Calculated properties

| Crystal | Case | Method | Remark | Result |
|---|---|---|---|---|
| thermal ALD of Co on Co(0001) from CoCl2, then chd | doses: 10 Pa for 2 s then 100 Pa for 10 s, with 5 s purges, chd: 1,3-cyclohexadiene | a mean-field microkinetic model on rev-vdW-DF2 (worse than guessing on published processes) | this model missed its lab check; growth may be false or begin too cold, as the functionals may put it too far downhill; saturation is unsure, as dense layers rebuild the surface; by-products leave only because the model's crowding weakens their binding; unlimited, CVD-like growth from an endless supply of gas | net growth per cycle (GPC) of Co at 300 °C 0.23 atoms/nm² |
| CoSi2 growth by thermal ALD from cobalt acetylacetonate, Co(acac)3, followed by SiH3N(CH3)2 on a CoSi2(110) surface terminated by both Co and Si | doses: 10 Pa for 2 s then 100 Pa for 10 s, with 5 s purges, acac: acetylacetonate | a mean-field microkinetic model on r2SCAN+rVV10//rev-vdW-DF2 (worse than guessing on published processes) | this model missed its lab check; the model has no sink for the precursor's carbon, so any that stays limits growth; no growth of CoSi2, with solid C favoured; that may be false, as this functional puts deposition too far uphill | net growth per cycle (GPC) of Co at 100 °C 0.00 atoms/nm²; net growth per cycle (GPC) of Si at 100 °C 0.0086 atoms/nm²; net growth per cycle (GPC) of Co at 200 °C 0.00 atoms/nm²; net growth per cycle (GPC) of Si at 200 °C 0.00 atoms/nm²; net growth per cycle (GPC) of Co at 300 °C 0.00 atoms/nm²; net growth per cycle (GPC) of Si at 300 °C 0.00 atoms/nm² |